PET-OMat-S (machine-learned potential) gives Ga5N4As [R3m] (remark: without LO-TO splitting) a highest phonon wavenumber at q = 0 (without LO–TO splitting) of 645 cm^-1.